Q: What does LAK on r²SCAN geometries give for an In atom (neighbours O at 2.07, 2.11, 2.12, 2.18 and 2.24 Å; H at 2.43 Å; nearest metal Zn at 3.05 Å; 2.43 Å from the defect) at interstitial H (charge 0; as H on metal; nearest metals Zn at 1.8 Å, In at 2.4 Å, Zn at 2.5 Å, In at 2.9 Å and Ga at 3.2 Å) in amorphous InGaZnO₄ with a low mass density of 5.53 g cm⁻³ (remark: a learned potential made the glass; this form is never the stable one in HSE06)?
A: The net s spin on the atom (in its PAW sphere) is -0.004 electrons, the net p spin on the atom (in its PAW sphere) is -0.004 electrons and the net d spin on the atom (in its PAW sphere) is 0.002 electrons.